Computed values

| compound | case | method | remark | result |
|---|---|---|---|---|
| asymmetric 27.8° grain boundary (2 -8 7)/(-10 4 1) (Σ13) in fcc Ir | - | r2SCAN | - | excess volume per unit area 0.32 Å; minimum Ir-Ir distance 2.44 Å |
| asymmetric 48.2° grain boundary (5 -7 1)/(-1 -1 1) (Σ15) in fluorite AuAl2 | - | r2SCAN | - | excess volume per unit area 0.02 Å; minimum Al-Al distance 2.56 Å; shortest aluminum-gold distance 2.52 Å; minimum Au-Au distance 3.09 Å |
| antiphase boundary on (0 0 1) with displacement vector 1/2[1 0 0] in fluorite NiSi2 | - | r2SCAN | - | excess volume per unit area -0.13 Å; minimum Si-Si distance 2.27 Å; shortest silicon-nickel distance 2.28 Å; minimum Ni-Ni distance 2.62 Å |
| asymmetric 21.8° grain boundary (1 -5 3)/(1 -17 5) (Σ21) in bcc Mo | - | r2SCAN | - | excess volume per unit area 0.18 Å; minimum Mo-Mo distance 2.41 Å |
| 56° (1̄ 1 1̄0)/(1 0 1) asymmetric grain boundary in C11b WSi₂ | - | r2SCAN | a lower structure may exist | excess volume per unit area 0.39 Å; minimum Si-Si distance 2.25 Å; shortest silicon-tungsten distance 2.45 Å; minimum W-W distance 2.94 Å |
| asymmetric 48.9° grain boundary (1 -4 0)/(-10 -2 7) (Σ51) in L12 Al3Sc | - | r2SCAN | - | excess volume per unit area 0.58 Å; minimum Al-Al distance 2.44 Å; shortest aluminum-scandium distance 2.66 Å; minimum Sc-Sc distance 3.24 Å |
| fault with a displacement of approximately [0.67 -0.67 0.5] that started as the 1/2[1 1̄ 1] antiphase boundary on the (1 1 0) plane of CsCl-type IrAl | - | r2SCAN | it slid to another displacement vector as it relaxed | excess volume per unit area 0.19 Å; minimum Al-Al distance 2.82 Å; shortest aluminum-iridium distance 2.53 Å; minimum Ir-Ir distance 2.92 Å |
| asymmetric 35.4° grain boundary (1 -4 1)/(-11 -4 5) (Σ27) in CsCl-type NiAl | - | r2SCAN | - | excess volume per unit area 0.37 Å; minimum Al-Al distance 2.53 Å; shortest aluminum-nickel distance 2.30 Å; minimum Ni-Ni distance 2.30 Å |
| asymmetric 25.3° tilt grain boundary about [0001], (1 -1 0 0)/(7 -4 -3 0) in hcp Ru | - | r2SCAN | - | excess volume per unit area 0.33 Å; minimum Ru-Ru distance 2.22 Å |
| asymmetric 21.8° grain boundary (1 -5 3)/(1 -17 5) (Σ21) in bcc W | - | r2SCAN | - | excess volume per unit area 0.28 Å; minimum W-W distance 2.46 Å |
| the asymmetric 46.8° grain boundary (1 -12 8)/(14 -3 2) (Σ19) in fluorite CoSi2 | - | r2SCAN | a lower structure may exist; may depend on the cell's size | excess volume per unit area 0.19 Å; minimum Si-Si distance 2.28 Å; shortest silicon-cobalt distance 2.17 Å; minimum Co-Co distance 2.56 Å |
| asymmetric 38.8° grain boundary (-8 -11 10)/(16 -5 -2) (Σ95) in CsCl-type RuAl | - | r2SCAN | - | excess volume per unit area 0.34 Å; minimum Al-Al distance 2.53 Å; shortest aluminum-ruthenium distance 2.30 Å; minimum Ru-Ru distance 2.33 Å |
| asymmetric 48.9° grain boundary (1 -4 0)/(-10 -2 7) (Σ51) in bcc Nb | - | r2SCAN | may depend on the cell's size | excess volume per unit area 0.15 Å; minimum Nb-Nb distance 2.52 Å |
| 56.4° [111] asymmetric tilt grain boundary (5̄ 9 4̄)/(1̄8 7 11) in fcc Cu | - | r2SCAN | a lower structure may exist; may depend on the cell's size | excess volume per unit area 0.18 Å; minimum Cu-Cu distance 2.32 Å |
| Pt-rich antiphase boundary on (1 1 1) with displacement vector 1/2[1 0 0] in fluorite PtAl2 | - | r2SCAN | - | excess volume per area (against the perfect crystal with as many atoms) -0.40 Å; minimum Al-Al distance 2.89 Å; shortest aluminum-platinum distance 2.51 Å; minimum Pt-Pt distance 2.99 Å |
| ScAl (CsCl type) (1 1 1) APB, Al-rich, displacement vector 1/2[1 1̄ 1] | - | r2SCAN | - | excess volume per area (against the perfect crystal with as many atoms) 0.37 Å; minimum Al-Al distance 2.79 Å; shortest aluminum-scandium distance 2.89 Å; minimum Sc-Sc distance 3.04 Å |
| superlattice extrinsic stacking fault on (1 1 1) with displacement vector 1/3[-1 -1 2] on each of two planes in L12 Al3Li | - | r2SCAN | - | excess volume per unit area 0.02 Å; minimum Li-Li distance 4.00 Å; shortest lithium-aluminum distance 2.83 Å; minimum Al-Al distance 2.81 Å |
| asymmetric 74° grain boundary (-2 -8 5)/(6 -2 9) in L10 TiAl | - | r2SCAN | a lower structure may exist; without spin, though a magnetic state lies lower | excess volume per unit area 0.13 Å; minimum Al-Al distance 2.54 Å; shortest aluminum-titanium distance 2.56 Å; minimum Ti-Ti distance 2.64 Å |
| the asymmetric 33.6° grain boundary (-2 -13 5)/(-3 -3 2) (Σ33) in fcc Ag | - | r2SCAN | - | excess volume per unit area 0.41 Å; minimum Ag-Ag distance 2.62 Å |
| RhAl (CsCl type) (1 0 0) APB, Al-rich, displacement vector 1/2[1 1̄ 1] | - | r2SCAN | - | excess volume per area (against the perfect crystal with as many atoms) 0.05 Å; minimum Al-Al distance 2.72 Å; shortest aluminum-rhodium distance 2.50 Å; minimum Rh-Rh distance 2.98 Å |
| asymmetric 48.9° grain boundary (1 -4 0)/(-10 -2 7) (Σ51) in fcc Rh | - | r2SCAN | - | excess volume per unit area 0.34 Å; minimum Rh-Rh distance 2.44 Å |
| stacking fault on (0 0 1) with displacement vector 1/4[1 1 0] in C54 TiSi2 | lattice parameters ordered a < b < c | r2SCAN | - | excess volume per unit area 0.09 Å; minimum Si-Si distance 2.51 Å; shortest silicon-titanium distance 2.54 Å; minimum Ti-Ti distance 3.18 Å |
| asymmetric 48.9° grain boundary (1 -4 0)/(-10 -2 7) (Σ51) in CsCl-type OsAl | - | r2SCAN | a lower structure may exist | excess volume per unit area 0.44 Å; minimum Al-Al distance 2.53 Å; shortest aluminum-osmium distance 2.38 Å; minimum Os-Os distance 2.59 Å |
| the asymmetric 90° grain boundary (1 -1 0)/(0 0 -1) in D023 Al3Zr | - | r2SCAN | - | excess volume per unit area 0.21 Å; minimum Al-Al distance 2.56 Å; shortest aluminum-zirconium distance 2.67 Å; minimum Zr-Zr distance 3.73 Å |